DFT results

## Zn2P2SeS5 [P-1], (001) surface
HSE06, with the vacuum from r²SCAN+rVV10 results
IP (HSE06): 6.46 eV
E_vac − E_C (HSE06): 3.39 eV

## TlAlTe2 [I4/mcm], (110) surface
HSE06, with the vacuum from r²SCAN+rVV10 results
IP (HSE06): 4.62 eV
E_vac − E_C (HSE06): 3.61 eV

## Li2PdCl6 [No. 70], (111) face
HSE06, with the vacuum from r²SCAN+rVV10 results
IP (HSE06): 8.49 eV
E_vac − E_C (HSE06): 5.87 eV

## PIBr4 [R-3m], (0001) surface
HSE06, with the vacuum from r²SCAN+rVV10 results
IP (HSE06): 6.65 eV
E_vac − E_C (HSE06): 4.77 eV

## BiICl2 [P-1], (001) surface, against: InP
HSE06, with the vacuum from r²SCAN+rVV10 results
IP (HSE06): 7.43 eV
E_vac − E_C (HSE06): 4.01 eV

## tin(IV) dichloride difluoride [No. 139], (001) face, against: InP
HSE06, with the vacuum from r²SCAN+rVV10 results
IP (HSE06): 9.12 eV
E_vac − E_C (HSE06): 5.15 eV

## SrHgP2S6 [No. 149], (11-20) face, atoms: as cut
HSE06, with the vacuum from r²SCAN+rVV10 results
IP (HSE06): 6.87 eV
E_vac − E_C (HSE06): 4.44 eV

## AgScP2S6 [No. 163], (0001) face
HSE06, with the vacuum from r²SCAN+rVV10 results
IP (HSE06): 6.70 eV
EA (HSE06, most stable surface): 3.76 eV

## NbSe2Cl2 [P-1], (001) surface
HSE06, with the vacuum from r²SCAN+rVV10 results
IP (HSE06): 5.61 eV
EA (HSE06, most stable surface): 3.81 eV

## FeOCl-type zirconium nitride iodide, (001) face
HSE06, with the vacuum from r²SCAN+rVV10 results
IP (HSE06): 6.42 eV
EA (HSE06, most stable surface): 4.23 eV

## PbSbO3Cl [No. 148], (0001) face
HSE06, with the vacuum from r²SCAN+rVV10 results
IP (HSE06): 8.24 eV
EA (HSE06, most stable surface): 4.24 eV

## copper aluminium diselenide [No. 26], (010) face
HSE06, with the vacuum from r²SCAN+rVV10 results
IP (HSE06): 5.47 eV
EA (HSE06, most stable surface): 3.25 eV

## Sc2O2Se [P-3m1], (11-20) surface
HSE06, with the vacuum from r²SCAN+rVV10 results
IP (HSE06): 4.57 eV
E_vac − E_C (HSE06): 2.46 eV

## UO2(SeO3) [P21/m], (100) surface
HSE06, with the vacuum from r²SCAN+rVV10 results
IP (HSE06): 7.99 eV
EA (HSE06, most stable surface): 3.86 eV

## SnGeS2 [P21/m], (100) surface
HSE06, with the vacuum from r²SCAN+rVV10 results
IP (HSE06): 4.41 eV
E_vac − E_C (HSE06): 3.31 eV

## aluminium antimonate [No. 155], (01-12) face
HSE06, with the vacuum from r²SCAN+rVV10 results
IP (HSE06): 9.70 eV
E_vac − E_C (HSE06): 5.99 eV

## NbO2Br [Ama2], (010) surface
HSE06, with the vacuum from r²SCAN+rVV10 results
IP (HSE06): 8.01 eV
EA (HSE06, most stable surface): 5.21 eV

## GaCl [C2/m], (001) surface
HSE06, with the vacuum from r²SCAN+rVV10 results
IP (HSE06): 5.06 eV
E_vac − E_C (HSE06): 3.80 eV

## Li4TiS4 [No. 23], (001) face
HSE06, with the vacuum from r²SCAN+rVV10 results
IP (HSE06): 5.89 eV
EA (HSE06, most stable surface): 2.37 eV

## ThTeIF [No. 11], (001) face
HSE06, with the vacuum from r²SCAN+rVV10 results
IP (HSE06): 6.11 eV
E_vac − E_C (HSE06): 3.62 eV

## CuBe2GaSe4 [No. 121], (110) face
HSE06, with the vacuum from r²SCAN+rVV10 results
IP (HSE06): 5.88 eV
EA (HSE06, most stable surface): 3.14 eV

## Cd2Ga2S5 [C2], (101) surface
HSE06, with the vacuum from r²SCAN+rVV10 results
IP (HSE06): 7.07 eV
EA (HSE06, most stable surface): 4.11 eV

## defect chalcopyrite mercury gallium sulfide [No. 82], (110) face
HSE06, with the vacuum from r²SCAN+rVV10 results
IP (HSE06): 7.96 eV
E_vac − E_C (HSE06): 5.26 eV

## β-zirconium nitride bromide, (0001) face
HSE06, with the vacuum from r²SCAN+rVV10 results
IP (HSE06): 6.80 eV
EA (HSE06, most stable surface): 4.41 eV